Computed values

Crystal, Symmetry, Case, Functional, Remark, ε_s, experiment
zinc-blende GaN, F-43m, at 6 GPa, GGA-PBEsol, -, 10.0, "GaN (zincblende, F-43m) at ambient pressure: static permittivity = 9.4 (300 K)"
MgCdSSe, P3m1, -, GGA-PBE, -, 8.7, -
LiF, Fm-3m, +0.5% biaxial strain in the (001) plane, RPBE+D3, -, 12.8, "unstrained LiF (Fm-3m): static permittivity = 9.02 (single crystal, 300 K, at 7.1 GHz)"
Ga2SeS, R3m, +3.38% shear strain between [1-100] and [0001], PBE+D3(BJ), doubtful, 9.7, -
AlB3P4, P-43m, uniaxial strain ∥ [111]: +1%, GGA-PBEsol, doubtful, 10.5, -
K4ZnP2, R-3m, -, GGA-PBEsol, doubtful, 8.5, -
wurtzite aluminum nitride, -, uniaxial strain ∥ [11-20]: +1.6%, GGA-PBEsol, -, 8.7, "unstrained AlN (wurtzite, P63mc): static permittivity = 9.14 (average)"
InGaAlN3, P3m1, -, GGA-PBEsol, doubtful, 11.5, -
wurtzite boron nitride, -, -, PBE+D3(BJ), -, 6.8, "BN (cubic): static permittivity = 7.1 (polycrystal, 298 K, hot-pressed compact of crystallites, infrared reflectivity oscillator analysis)"
HfO2, P42/nmc, at 5 GPa, GGA-PBE, doubtful, 68.2, HfO2 (phase not stated): static permittivity = 25 (gate dielectric)
ScBN2, P3m1, on the lattice of AlBN2, GGA-PBE, -, 15.9, -
YScIn2N4, R-3m, "uniaxial [11-20] strain of -4.5%, laterally clamped", r²SCAN, -, 34.8, -
Ti4PdPt3Ge4, P-43m, -, GGA-PBEsol, doubtful, 24.5, -
InAl2GaO6, R3, -, r²SCAN, -, 12.4, -
BaCaF2Cl2, P4mm, +0.8% uniaxial strain along [001], DFT-LDA, -, 10.8, -
Ruddlesden-Popper Ba2SnO4, I4/mmm, +1.5% biaxial strain in the (110) plane, GGA-PBEsol, -, 21.5, -
TiGe3O8, Immm, -, GGA-PBE, -, 30.0, -
GaAlB2N4, P3m1, -, GGA-PBEsol, -, 10.5, -
YAlN2, P3m1, -, GGA-PBEsol, -, 12.4, -
BiGaS3, R3c, -, GGA-PBEsol, doubtful, 37.4, -
Cu3TeS3Cl, R3m, "+3% biaxial strain in the (0001) plane, other dimensions held", GGA-PBEsol, doubtful, 14.2, -
cubic cadmium sulphide, F-43m, (111)-plane biaxial strain: +1.5%, GGA-PBEsol, doubtful, 10.2, unstrained CdS (P63mc): static permittivity = 8.9 (300 K)
lithium hydroxide, R3m, -, r²SCAN, -, 7.2, -
germanium carbide, P3m1, "-4.5% (0001) biaxial strain, out-of-plane dimension fixed", r²SCAN, -, 9.9, -